{"compound": "hexagonal lanthanum(III) chloride", "experiment": "electronic permittivity 3.71 (hexagonal, single crystal, in the basal plane, IR reststrahlen reflection fit), refractive index 1.9 (hexagonal)", "method": "HSE06", "ε_∞": 3.47, "index of refraction (n)": 1.86, "refractive index anisotropy (Δn)": 0.070, "normal-incidence reflectivity from ε_∞": 0.091, "electronic part of the polarisability (α_el) [Å³ per formula unit]": 11.4}